| crystal | symmetry | case | functional | remark | result |
|---|---|---|---|---|---|
| α-NbO2 | #88 | interstitial silver atom | DFT-r2SCAN | - | Q_Bader(Ag), q = +1 0.60 e |
| the reaction Rh(C2H4)2(Cp)* → Rh(C2H4)(Cp)* + C2H4* on Rh(100) | - | - | rev-vdW-DF2 | this method puts whole depositions too far uphill; an adsorbate's ring lies on the surface, and has nearly left its metal; a bond is so stretched that an adsorbate may be little more than its pieces; a pose with a barely broken bond is lower | reaction energy E_rxn, non-interacting separate adsorbates -0.97 eV |
| GaN(10-10) surface passivated with one fluorine atom on every top-layer gallium and one hydrogen atom on every top-layer nitrogen | - | etch step *GaF + *NH + HF(g) → *GaF-F + *NH-H (HF splitting its H-F bond over GaF and NH), 0.99 nm² cell | transition-state theory on r2SCAN+rVV10 | not checked against measurements | base-10 logarithm of the reaction rate in s⁻¹ per unoccupied site, starting from the gaseous reactant at 1 Torr and 25 °C -15.0; base-10 logarithm of the reaction rate in s⁻¹ per unoccupied site, starting from the gaseous reactant at 1 Torr and 250 °C -7.6; base-10 logarithm of the reaction rate in s⁻¹ per unoccupied site, starting from the gaseous reactant at 1 Torr and 600 °C -3.6; base-10 logarithm of the first-order rate constant in s⁻¹ for reaction of the adsorbed reactant at 25 °C -14.8; base-10 logarithm of the first-order rate constant in s⁻¹ for reaction of the adsorbed reactant at 250 °C -3.2; base-10 logarithm of the first-order rate constant in s⁻¹ for reaction of the adsorbed reactant at 600 °C 2.9 |
| reaction Ru(C2H5)Cp(CO)2* → Ru(cyclo[CCHCHCHCH])(C2H5)(CO)2* + H* on Ru(0001) precovered with 5.0 O per nm² | - | 1.59 nm² cell | harmonic transition-state theory on rev-vdW-DF2 | this method missed its lab check on clean surfaces' barriers; may be too fast, as any rise to the separated fragments isn't counted | log10 of the forward rate coefficient in s⁻¹ at 200 °C 8.5; log10 of the forward rate coefficient in s⁻¹ at 300 °C 9.1; log10 of the forward rate coefficient in s⁻¹ at 400 °C 9.6 |
| solid Ga2(C4H11OSi)2(CH2SiMe3)4 (C4H11OSi has SMILES C[Si](C)(C)C[O-], CH2SiMe3 has SMILES C[Si](C)(C)[CH2-]) | - | molecular crystal, space group P-1, 2 formula units per primitive cell | r2SCAN+rVV10//rev-vdW-DF2 | the same calculation in rev-vdW-DF2 missed its lab check on differences between like compounds; melting and decomposition are ignored | log10(p_vap/Pa) at 25 °C -7.1; log10(p_vap/Pa) at 150 °C 1.1; log10(p_vap/Pa) at 200 °C 3.2; log10(p_vap/Pa) at 250 °C 4.8; sublimation point at 1 Torr 447 K |
| bond-breaking step that turns adsorbed CH3NH into adsorbed CH2NH plus hydrogen adatom on Al/Ru-terminated RuAl(110) | - | - | optB88-vdW//rev-vdW-DF2 | not checked against measurements | reaction energy E_rxn, non-interacting separate adsorbates -0.30 eV |
| (311) cubic Al2MgO4 surface | #227 | spinel structure, 14.6 Å slab, relaxed in the 1×1 cell, a cut that shares one atomic plane's atoms between the two sides, with O outermost on both sides, on one of the slab's two faces, for the Mg atom 0.49 Å below the outermost atom | DFT-r2SCAN | may depend on the slab's thickness | outward relaxation relative to the bulk-terminated position 0.09 angstrom; in-plane displacement from the bulk position 0.06 angstrom; q_Bader 1.69 e; minimum Mg-O distance 1.928 angstrom |
| gas-phase ion-pair formation e⁻ + Mg(OH)(OtBu) → Mg(OH)⁻ + OtBu⁺ (rearranged) + e⁻ | - | - | CCSD(T)//ωB97X-D3(BJ) | not checked against measurements | 0 K thermochemical threshold energy 9.05 eV |
| monoclinic ZrO2(-111) after fluorination to a coverage of 18.0 F/nm² | - | recoil ejection of F from the surface, kick along the outward normal to the F atom, which has 1 F-Zr bond to the surface and is outermost, 1.33 nm² cell at 0 K, one trajectory after a recoil of 7.175 eV | r2SCAN molecular dynamics | - | mag. moment on the F (atomic spheres, 6.56 fs) 0.00 μB; mag. moment on the F (atomic spheres, 14.32 fs) 0.00 μB; mag. moment on the F (atomic spheres, 22.14 fs) 0.00 μB; mag. moment on the F (atomic spheres, 33.57 fs) 0.00 μB; mag. moment on the F (atomic spheres, 47.31 fs) 0.40 μB; mag. moment on the F (atomic spheres, 62.81 fs) 0.49 μB |
| bare wurtzite ZnO(10-10) | - | ordered monolayer of the thiol C6H5F9S (R-SH → RS* + H*, R = 1H,1H,2H,2H-perfluorohexyl, H* on a surface anion) | BEEF-vdW on rev-vdW-DF2 geometries | not checked against measurements; a small difference, which magnifies errors | incremental reaction energy per added molecule (1.99 → 2.39 nm⁻², negative if exothermic) -2.0 eV; incremental reaction energy per added molecule (2.39 → 2.98 nm⁻², negative if exothermic) -2.2 eV |
| (101) surface of α-cristobalite SiO2 with a single-silanol density of 4.9 nm⁻² | - | Sb atom (in C2H7NSSb; bonded to N and S, and to O of the surface) of the adsorbed product of the step O-Sb(NMe2)2* + H2S → O-Sb(NMe2)(SH)* + HNMe2 (earlier: Sb(NMe2)3 binds at O-H and loses NMe2 as HNMe2), coverage 0.61 per nm² | HSE06 ΔSCF on r2SCAN+rVV10 geometries | its lab check passed, but had no case like this; its calibration, in a metal, may not carry over; the product may have lower forms; less sure, as electrons probably drifted into a level that the hole pulls down | Sb 3d5/2 core-level binding energy (CLBE, from the surface's pre-adsorption vacuum level, aligned to one measured peak) 536.03 eV |
| β-Si3N4(0001) slab with 6.0 NH2 and 6.0 NH surface sites per nm² | - | reaction N-H* + Al(NMe2)3 → N-Al(NMe2)2* + HNMe2 (first ligand exchange), 1.50 nm² cell | r2SCAN+rVV10 | this method missed its lab check on barriers | E_act (adsorbed reactants → TS) 0.59 eV; transition state energy ETS referenced to the non-interacting reactants -0.84 eV; ΔE‡_rev (adsorbed products → TS) 1.09 eV |